Calculations on a mercury dopant on a zinc site in Zn3PdPt2Zr3 (P31m) (on 1 of 9 sublattice sites) with HSE06 hybrid DFT yield an electronic density of states near the Fermi level (within about 0.4 eV) of 0.499 states/eV per atom.